DFT results

triclinic C$_{11}$H$_{15}$BO$_{3}$ [P$\bar{1}$]; r2SCAN+rVV10; O 2p orbital occupancy per atom: 4.7; occupied O 2p band center relative to the valence band maximum: -4.30 eV
trigonal LaCrWO$_{6}$ [P$\bar{3}$1c]; r2SCAN+U; W 5d orbital occupancy per atom: 2.9; occupied W 5d band center relative to the valence band maximum: -5.29 eV; O 2p orbital occupancy per atom: 4.9; occupied O 2p band center relative to the valence band maximum: -3.32 eV
Ba3GdLuS6 [R-3c]; r2SCAN+rVV10; Ba 5p orbital occupancy per atom: 6.0; occupied Ba 5p band center relative to the valence band maximum: -11.84 eV; Gd 5d orbital occupancy per atom: 1.8; Gd 4f orbital occupancy per atom: 7.1; occupied Gd 4f band center relative to the valence band maximum: -4.00 eV; Lu 5d orbital occupancy per atom: 2.0
orthorhombic HfZrTiIr [Imm2]; r²SCAN; Hf 5d orbital occupancy per atom: 3.0; band center ε_5d − E$_{F}$ of occupied Hf states: -2.41 eV; Zr 4d orbital occupancy per atom: 3.2; band center ε_4d − E$_{F}$ of occupied Zr states: -1.90 eV; Ti 3d orbital occupancy per atom: 2.9; band center ε_3d − E$_{F}$ of occupied Ti states: -1.46 eV
LaY2Pd2AgIn3 [Amm2]; r²SCAN; In 5p orbital occupancy per atom: 2.3; band center ε_5p − E$_{F}$ of occupied In states: -2.20 eV
KEuSiS4 [P21]; r²SCAN; K 3p orbital occupancy per atom: 6.0; occupied K 3p band center relative to the valence band maximum: -12.92 eV; Eu 5d orbital occupancy per atom: 1.7; Eu 4f orbital occupancy per atom: 6.4; occupied Eu 4f band center relative to the valence band maximum: -0.98 eV; Si 3p orbital occupancy per atom: 2.2
triclinic C$_{26}$H$_{20}$Mn$_{2}$N$_{4}$O$_{12}$P$_{2}$ [P$\bar{1}$]; r2SCAN+rVV10; C 2p orbital occupancy per atom: 2.5; occupied C 2p band center relative to the valence band maximum: -6.03 eV; P 3p orbital occupancy per atom: 1.1; occupied P 3p band center relative to the valence band maximum: -7.32 eV; O 2p orbital occupancy per atom: 4.9; occupied O 2p band center relative to the valence band maximum: -5.00 eV
monoclinic Ca$_{2}$NiTeO$_{6}$ [P2$_{1}$/c]; r2SCAN+U; O 2p orbital occupancy per atom: 5.2; occupied O 2p band center relative to the valence band maximum: -2.24 eV